First-principles data

PET-OMat-S (machine-learned potential) gives NiPt5Al2 in No. 139 an average volume per atom of 14.5 Å3/atom.

DFT (PBEsol) predicts that the Na4HgP2(11-20) surface in No. 166 (thickness t = 7.5 Å) has a mean NN distance of 2.623 Å, a geometric slab thickness excluding atomic radii of 5.137 Å and a minimum atomic pair distance r_min of 2.378 Å.